Computed values

crystal; space group; method; result
Cs2Rb2ZnBi2; No. 166; r2SCAN+rVV10; "Bader volume averaged over Cs sites 46.5 Å^3; Bader volume averaged over Rb sites 36.6 Å^3; Bader volume averaged over Zn sites 33.6 Å^3; Bader volume averaged over Bi sites 70.6 Å^3"
Ba2InRhO6; No. 225; DFT-r2SCAN; "Bader volume averaged over Ba sites 21.6 Å^3; Bader volume averaged over In sites 10.7 Å^3; Bader volume averaged over Rh sites 10.0 Å^3; Bader volume averaged over O sites 12.4 Å^3"
LaYAsTe; R3m; r2SCAN+rVV10; "Bader volume averaged over La sites 23.6 Å^3; Bader volume averaged over Y sites 16.6 Å^3; Bader volume averaged over As sites 34.7 Å^3; Bader volume averaged over Te sites 41.1 Å^3"
ThZrF8; P21/c; DFT-r2SCAN; "Bader volume averaged over Th sites 16.1 Å^3; Bader volume averaged over Zr sites 9.7 Å^3; Bader volume averaged over F sites 14.3 Å^3"
PtAgAu4; No. 36; DFT-r2SCAN; "Bader volume averaged over Pt sites 17.6 Å^3; Bader volume averaged over Ag sites 14.9 Å^3; Bader volume averaged over Au sites 17.5 Å^3"
Zr2Pd2AgAuIn2; No. 115; DFT-r2SCAN; "Bader volume averaged over Zr sites 14.2 Å^3; Bader volume averaged over Pd sites 20.7 Å^3; Bader volume averaged over Ag sites 19.7 Å^3; Bader volume averaged over Au sites 22.6 Å^3; Bader volume averaged over In sites 18.1 Å^3"
Ca3PdN; No. 221; DFT-r2SCAN; "Bader volume averaged over Ca sites 14.8 Å^3; Bader volume averaged over Pd sites 45.2 Å^3; Bader volume averaged over N sites 19.4 Å^3"
Zr4FePt; No. 124; DFT-r2SCAN; "Bader volume averaged over Zr sites 18.4 Å^3; Bader volume averaged over Fe sites 20.5 Å^3; Bader volume averaged over Pt sites 24.4 Å^3"
Pd8Si2Te; No. 12; DFT-r2SCAN; "Bader volume averaged over Pd sites 16.2 Å^3; Bader volume averaged over Si sites 9.9 Å^3; Bader volume averaged over Te sites 20.7 Å^3"
Zn2MnPuO6; No. 15; r2SCAN+U; "Bader volume averaged over Zn sites 10.7 Å^3; Bader volume averaged over Mn sites 8.2 Å^3; Bader volume averaged over Pu sites 15.0 Å^3; Bader volume averaged over O sites 13.3 Å^3"
Hf2Pd3Cu; No. 99; DFT-r2SCAN; "Bader volume averaged over Hf sites 13.0 Å^3; Bader volume averaged over Pd sites 19.2 Å^3; Bader volume averaged over Cu sites 14.7 Å^3"
Ba6Sn7S20; No. 15; r2SCAN+rVV10; "Bader volume averaged over Ba sites 26.9 Å^3; Bader volume averaged over Sn sites 17.3 Å^3; Bader volume averaged over S sites 31.0 Å^3"